Calculated properties

According to r²SCAN with semicore states, an O atom (bonded to 1 Ga and 2 Zn at 1.86 to 1.96 Å) in low-density a-InGaZnO4 (ρ = 5.24 g/cm³) (pristine, quenched model 3) (remark: such values missed their lab check; a learned potential made the glass) has a ¹⁷O NMR quadrupolar coupling parameter C_Q of 4.40 MHz.